Calculated properties

C14H18Cl2N6O6Pd (P-1, #2) / r2SCAN+rVV10 shifted to the HSE06 gap / direct-transition absorption onset at α = 1 × 10⁴ cm⁻¹ 3.38 eV / theoretical excess of the optical onset over the energy gap 0.05 eV / direct-transition absorption onset at α = 10 × 10⁴ cm⁻¹ 4.21 eV / absorption coefficient at 589 nm from direct transitions 0.00 per μm / ideal solar conversion efficiency of a 0.5 micron thick PV cell without phonon-assisted absorption 1.7 %
CrRhPt14 (P4/mmm, #123) / r2SCAN meta-GGA / compression modulus 258 GPa
La4BiAs2P (P2/m) / r2SCAN+rVV10 / density of states at the Fermi energy including spin-orbit interaction 0.07 per eV per atom
LiMgPd4Sn2 (R-3m) / r2SCAN meta-GGA / bulk resistivity times mean free path along the axis where the product is largest 10.7 ×10⁻¹⁶ Ω m²
FrPbBiCl6 (P312) / r2SCAN+SOC / spin splitting of the valence band 2 meV / magnitude of the conduction-band spin splitting 12 meV / conduction band spin splitting parameter α_c 0.19 eV Å
Ti4ZnInC2 (P-6m2, #187) / r2SCAN meta-GGA / average QTAIM charge of Ti 1.48 e / average QTAIM charge of Zn -0.89 e / average QTAIM charge of In -0.83 e / average QTAIM charge of C -2.11 e
Ba5SrTe6 (C2/m) / HSE06 hybrid DFT / theoretical band-gap energy 2.31 eV
Y6GeSb2Se3 (C2/m) / r2SCAN+rVV10 / Bader volume averaged over Y sites 16.4 Å3 / Bader volume averaged over Ge sites 35.1 Å3 / Bader volume averaged over Sb sites 39.5 Å3 / Bader volume averaged over Se sites 33.4 Å3
La3PTe2 (Immm) / r2SCAN+rVV10 / 450 nm reflectance 26 % / 550 nm reflectance 21 % / 633 nm reflectance 15 % / 650 nm reflectance 14 %
RbTiSnCl6 (C2) / r2SCAN+U+rVV10 / heat of formation -1.71 eV per atom
NaTmMgCl6 (P-31c, #163) / r2SCAN+rVV10 shifted to the HSE06 gap / RI at 589 nm (polarization ⊥ c) 1.73 / refractive index n in the crystallographic c direction at λ = 589 nm 1.71
Li4TiF7 (Imm2, #44) / r2SCAN+U / m*_DOS (electrons) 13 m₀ / effective density of states in the conduction band at 300 K 1.1e+21 cm⁻³ / splitting between the lowest CB and the next like-spin CB 0.00 eV / energy separation to the opposite-spin conduction band minimum 0.68 eV / hole DOS mass m_dh 14 m₀ / VB effective density of states at 300 K 1.3e+21 cm⁻³
TiZn4 (Imma, #74) / r2SCAN meta-GGA / compression modulus 107 GPa
Nb2Fe2BiSb (Pm, #6) / r2SCAN meta-GGA / effective mass of electrons 0.40 m₀
La7Ru2Ag2 (Cmmm) / r2SCAN meta-GGA / Bader volume averaged over La sites 28.9 Å3 / Bader volume averaged over Ru sites 32.0 Å3 / Bader volume averaged over Ag sites 36.6 Å3
C7H12Ag3N3O6S (P-1, #2) / r2SCAN+SOC / r²SCAN energy gap with spin-orbit interaction 2.91 eV